Calculated properties

[LDA] CsPbClBr2 in P4/mmm, -1.5% uniaxial strain along [100]: hole effective mass mh* harmonically averaged over directions = 0.108 mₑ, strain energy = 1.828 meV per atom, longitudinal stress in uniaxial tension (+) or compression (−) = -1.066 GPa
[PBE+D3(BJ)] CdZn3S2Te2 in Amm2, Imm2 order: ΔEf = -0.56 eV/atom